Computed values

- corundum (aluminum oxide), Mg_{Al}–H_{i} pair, charge -1, spin 1/2, about C3 symmetry, nucleus: Al with 6 O at 1.86 to 1.98 Å, 2.77 Å from the atom with the most spin, mean of 3 alike: HSE06 (remark: this charge is never the stable one; the isotropic part lacks core polarization) principal ²⁷Al hyperfine coupling of smallest magnitude -1.26 MHz, aluminum-27 A-tensor principal value ranked second by magnitude -3.28 MHz, aluminum-27 A-tensor principal value with the largest magnitude -3.49 MHz
- wurtzite aluminum nitride, C_{N}–v_{N} pair, charge -1, spin 1/2, about Cs symmetry, nucleus: Al with 3 N at 1.90 to 1.95 Å, with the most spin, mean of 2 alike: HSE06 (remark: the isotropic part lacks core polarization) principal ²⁷Al hyperfine coupling of smallest magnitude 148 MHz, aluminum-27 A-tensor principal value ranked second by magnitude 150 MHz, aluminum-27 A-tensor principal value with the largest magnitude 195 MHz